{"compound": "hydroxylated monoclinic HfO₂ (1̄11) facet with 2.3 terminal OH and 2.3 μ-OH groups per nm²", "system": "F atom (bonded to C; F-C 1.31 Å) of intact adsorbed hexafluorobutadiene, surface concentration Γ = 0.76 nm⁻²", "method": "r2SCAN on r2SCAN+rVV10 geometries", "remark": "a bond of the surface opens", "Bader charge of F (ground state) [e]": -0.65, "Bader charge of F (with the core hole, counting its charge) [e]": 0.08, "adsorbate's gain of Bader electrons with the core hole (which overstates the charge transfer)": 0.15}